First-principles data

Crystal & Space group & Functional & Mass density [g cm⁻³] & Energy relative to competing phases [meV/atom] & Energy of cohesion [eV per atom] \\
\hline
Ce₃O₈Pu & Cmmm, #65 & DFT (r2SCAN) & 8.23 & 4 & 6.84 \\
CaNbO₄ & P1̄, #2 & DFT (r2SCAN) & 3.86 & 67 & 6.18 \\